Simulation summary

PET-OMat-S+D3(BJ) (machine-learned potential) gives orthorhombic Al3PAs2 in Pmm2 a bulk modulus B0 of 78 GPa.
r2SCAN0 gives MgSnS2 in P63mc a calculated minimum direct energy gap of 3.296 eV.
DFT (r2SCAN) gives trigonal InGaAsBi in P3m1 a calculated Eg of 0.00 eV.
DFT (PBEsol) predicts that ScInZr2C4 in Cmmm (on the lattice of ScInZr2N4) has an average DOS within approximately ±0.2 eV of the Fermi level of 0.516 states/eV per atom.